Formula, Symmetry, System, Theory, Remark, Result
"hydroxylated monoclinic ZrO2(001), with 7.5 bridging OH per nm²", -, surface Zr atom (bonded to 7 O; 1.5 Å below the surface's top heavy atom; one of 4 alike), PBEsol ΔSCF on r2SCAN+rVV10 geometries, "its lab check passed, but had no case like this; less sure for a transition metal in a compound", XPS chemical shift of Zr 3d5/2 from the substrate component 0.14 eV
cubic Si, Fd-3m, "(110)[1-10] shear loading, all other σij = 0", DFT-r2SCAN, -, stored elastic energy under 1.4% shear deformation 0.7 meV atom⁻¹; stored elastic energy under 3.5% shear deformation 4.1 meV atom⁻¹; stored elastic energy under 7% shear deformation 16.4 meV atom⁻¹; stored elastic energy under 10.5% shear deformation 36.7 meV atom⁻¹; stored elastic energy under 14% shear deformation 64.3 meV atom⁻¹; stored elastic energy under 17.5% shear deformation 98.3 meV atom⁻¹